Calculated properties

orthorhombic Ge2 Mo1 [Pnma] was studied in DFT (r2SCAN) (remark: doubtful: it includes the strain energy of another functional's geometry), where its formation energy equals -0.14 eV/atom.